Simulation summary

Calculations on 5-atom magnesium nucleus on α-cristobalite SiO₂(101) bearing 4.9 single (non-geminal) silanols per nm² (adsorbed without reacting with the surface) with GGA-PBEsol (remark: the same calculation in r2SCAN+rVV10 missed its lab check; may include a change of the surface itself) yield an energy of the heaped or upright form less the flat-lying form of -0.82 eV.

Calculations on a 5-atom In nanocluster on the CH₃-capped Si(111) surface, one CH₃ per top Si atom (adsorbed without reacting with the surface) with r²SCAN+rVV10 (remark: this method missed its lab check; the flat form isn't level) yield an energy of the heaped or upright form less the flat-lying form of -0.07 eV.

Calculations on a 2-atom Re cluster on bare rutile TiO2(110) (unreacted with the surface) with r²SCAN+rVV10 (remark: this method missed its lab check; the heaped form may be barely stable, or a saddle; depends on the slab's thickness) yield an energy of the heaped or upright form less the flat-lying form of 1.65 eV.

Calculations on Re cluster with 4 atoms on Ir(111) (adsorbed without reacting with the surface) with RPBE (remark: the same calculation in r2SCAN+rVV10 missed its lab check) yield an energy of the heaped or upright form less the flat-lying form of 0.99 eV.

Calculations on Zn_3/β-Si₃N₄(0001) (bare surface) (adsorbed without reacting with the surface) with GGA-PBEsol (remark: the same calculation in r2SCAN+rVV10 missed its lab check; the surface is metastable, as it has a lower form) yield an energy of the heaped or upright form less the flat-lying form of 2.07 eV.

With r²SCAN+rVV10, we obtain for a cluster of 2 Bi atoms on a MoTe₂ monolayer (adsorbed without reacting with the surface) (remark: this method missed its lab check) an energy of the heaped or upright form less the flat-lying form of 0.10 eV.

Calculations on Mg_2 cluster on the clean W-terminated WC(0001) surface (adsorbed without reacting with the surface) with GGA-PBEsol (remark: the same calculation in r2SCAN+rVV10 missed its lab check; the heaped form may be barely stable, or a saddle) yield an energy of the heaped or upright form less the flat-lying form of 1.55 eV.

Calculations on Nb_3 on hydroxylated monoclinic HfO₂(-111) (2.3 terminal, 2.3 bridging OH per nm²) (adsorbed without reacting with the surface) with r²SCAN+rVV10 (remark: this method missed its lab check; may include a change of the surface itself; rests on an intact structure that is metastable against reacting with the surface) yield an energy of the heaped or upright form less the flat-lying form of 0.75 eV.